DFT results

crystal	case	method	angle between the c axis and the displacement of the defect S atom [degrees]
wurtzite gallium(III) nitride	substitutional S on the N site next to a Ga monovacancy, charge -1, C1 but nearly Cs symmetry, local vibrational mode: the 2nd highest of 4, in a phonon gap	r2SCAN	43